DFT results

With ωB97M-V//ωB97X-D3(BJ), we obtain for gaseous GeHMe (name: hydrido(methyl)germanium) a weight of Ge-centered 4p orbitals in the vertical-ionization hole orbital of 51 %, a weight of Ge-centered 4s orbitals in the vertical-ionization hole orbital of 20 %, a weight of C-centered 2p orbitals in the vertical-ionization hole orbital of 13 %, a weight of H-centered 1s orbitals in the vertical-ionization hole orbital of 12 % and an rms radius of the orbital vacated by ionization without geometry relaxation of 1.7 Å.

Calculations on one Mn atom on free-standing graphene with a four-atom hole (one C and its three neighbours) with r2SCAN+rVV10 (remark: not checked against measurements; the atom falls into the opening, which then holds it; a hop in from further out wasn't calculated; leaving the opening costs more) yield a permeation barrier across the sheet, referenced to the landing site of 0.00 eV.

With TASK on r2SCAN geometries, we obtain for Bi-doped Si3Ge (P-4m2, 1.5×10²¹ cm⁻³, 12.5% of Ge sites substituted) (ordered alloy, periodic array of neutral dopants, at the undoped r2SCAN lattice, no spin-orbit coupling) (remark: the same calculation in HSE06 missed its lab check) a rigid-band optical mass m*_opt along c of the undoped crystal at matched electron density of 0.487 m_e and a Drude effective mass transverse to the c axis of the dopant-free host with the same number of electrons in rigid bands of 0.438 m_e.

Calculations on osmium replacing gallium in InGaZnO4 in P2/m (Ga and Zn ordered in rows, charge +3, spin 1, about Cs symmetry, nucleus: O with 1 Ga at 1.93 Å, 1 Os at 2.06 Å and 2 Zn at 2.10 Å, 2.06 Å from the atom with the most spin) with PBEsol on HSE06 geometries (remark: the sign means little, as η is near 1) yield an eQV_zz/h at the ¹⁷O nucleus of 2.24 MHz.